Computed values

According to r2SCAN+U, orthorhombic Mg<sub>5</sub>MnV<sub>2</sub>O<sub>8</sub> (magnesium manganese vanadium oxide) (I2<sub>1</sub>2<sub>1</sub>2<sub>1</sub>) has a volume of 9.7 Å³/atom.